Cu (space group No. 225), r2SCAN-relaxed structure by HSE06 => resistivity–mean free path product, constant-λ approximation 6.58 ×10⁻¹⁶ Ω m²
LuRu (space group No. 221) by r2SCAN + spin-orbit coupling (remark: not checked against measurements) => resistivity–mean free path product, constant-λ approximation 7.02 ×10⁻¹⁶ Ω m²
LaRh2Ge2 (space group No. 139), r2SCAN-relaxed structure by HSE06 => ρλ along the a axis at constant λ 28.4 ×10⁻¹⁶ Ω m², ρ₀λ product along c (constant mean free path approximation) 10.9 ×10⁻¹⁶ Ω m², ρλ (constant λ, from direction-averaged σ) 18.5 ×10⁻¹⁶ Ω m²
AuGa (space group No. 62), r2SCAN cell and atomic positions, with c > a > b by r2SCAN + spin-orbit coupling => ρλ along the a axis at constant λ 9.63 ×10⁻¹⁶ Ω m², resistivity–mean free path product for transport along b, constant-λ approximation 15.4 ×10⁻¹⁶ Ω m², ρ₀λ product along c (constant mean free path approximation) 19.7 ×10⁻¹⁶ Ω m², ρλ (constant λ, from direction-averaged σ) 13.7 ×10⁻¹⁶ Ω m²
tetragonal SnP by r2SCAN (remark: not checked against measurements) => ρλ along the a axis at constant λ 8.97 ×10⁻¹⁶ Ω m², ρ₀λ product along c (constant mean free path approximation) 70.2 ×10⁻¹⁶ Ω m², ρλ averaged over directions at constant λ 12.6 ×10⁻¹⁶ Ω m²
β-MgAgSb (space group P4/nmm), r2SCAN structure by r2SCAN + spin-orbit coupling => ρλ along the a axis at constant λ 69.3 ×10⁻¹⁶ Ω m², ρ₀λ product along c (constant mean free path approximation) 78.0 ×10⁻¹⁶ Ω m², ρλ (constant λ, from direction-averaged σ) 72.0 ×10⁻¹⁶ Ω m²
Bi7Cu4S12 (space group C2/m), r2SCAN structure, axes b < c < a by r2SCAN => ρλ (constant λ, from direction-averaged σ) 79.4 ×10⁻¹⁶ Ω m²
D022-TiGa3 by r2SCAN (remark: not checked against measurements) => ρλ along the a axis at constant λ 14.0 ×10⁻¹⁶ Ω m², ρ₀λ product along c (constant mean free path approximation) 15.1 ×10⁻¹⁶ Ω m², ρλ averaged over directions at constant λ 14.3 ×10⁻¹⁶ Ω m²
Y3GaC (space group No. 221), r2SCAN-relaxed structure by PBEsol (remark: its Fermi surface is small, so slight doping could change this greatly) => resistivity–mean free path product, constant-λ approximation 251 ×10⁻¹⁶ Ω m²
LuPtAl (space group Pnma), r2SCAN structure, axes b < a < c by PBEsol => ρλ along the a axis at constant λ 16.0 ×10⁻¹⁶ Ω m², resistivity–mean free path product for transport along b, constant-λ approximation 15.7 ×10⁻¹⁶ Ω m², ρ₀λ product along c (constant mean free path approximation) 25.8 ×10⁻¹⁶ Ω m², ρλ (constant λ, from direction-averaged σ) 18.2 ×10⁻¹⁶ Ω m²
V2C (space group No. 60), r²SCAN meta-GGA geometry, axes labelled b, c, a from longest to shortest by PBEsol => ρλ along the a axis at constant λ 15.9 ×10⁻¹⁶ Ω m², resistivity–mean free path product for transport along b, constant-λ approximation 24.9 ×10⁻¹⁶ Ω m², ρ₀λ product along c (constant mean free path approximation) 16.7 ×10⁻¹⁶ Ω m², ρλ (constant λ, from direction-averaged σ) 18.4 ×10⁻¹⁶ Ω m²
CoBe12 (space group No. 139), r2SCAN-relaxed structure by PBEsol => ρλ along the a axis at constant λ 20.4 ×10⁻¹⁶ Ω m², ρ₀λ product along c (constant mean free path approximation) 18.2 ×10⁻¹⁶ Ω m², ρλ (constant λ, from direction-averaged σ) 19.6 ×10⁻¹⁶ Ω m²